When SiC (P63mc) is measured, the formation enthalpy is -66.6 kJ/mol (4H). We ran PBE on 4H-silicon carbide (P6$_3$mc, #186) and found that its E$_{form}$ is -0.27 eV/atom. When Ti$_4$C$_3$N (R$\bar{3}$m, #166) is calculated with r2SCAN (remark: doubtful: it includes the strain energy of another functional's geometry), the E$_{form}$ is -1.29 eV/atom. We ran optB86b-vdW on NbWS4 (Cm) (remark: doubtful: it includes the strain energy of another functional's geometry) and found that its E$_{form}$ is -1.11 eV/atom. We ran MACE-MPA-0 (machine-learned potential) on BeGa$_2$Ti$_3$ (P$\bar{3}$m1, #164) and found that its E$_{form}$ is -0.27 eV/atom.